At the HISS level, MgHfNi4 (F-43m) shows a density of states within about 0.4 eV of the Fermi level of 0.435 states/eV per atom. According to optPBE-vdW, the Sc2PtSn (110) surface (P4/mmm) (4.6 Å film) (remark: doubtful: it includes the strain energy of another functional's geometry) has a surface energy of 1.0 J/m2. At the DFT-HSE06 level, the TlPS3 (110) surface (Immm) (10.2 Å film) shows a calculated band gap of 3.0 eV. According to WC, the (100) surface of BaAg2In2 (P4/nmm) (4.8 Å film) (remark: doubtful: it includes the strain energy of another functional's geometry) has a surface energy of 0.8 J/m2.